Within LAK, MnFe3Pt2Co2 in Amm2 is found to have a density of states within about 0.4 eV of the Fermi level of 0.533 states/eV per atom, a spin polarisation near the Fermi level of -51.70 % and a largest spin moment on one atom of 3.708 μB.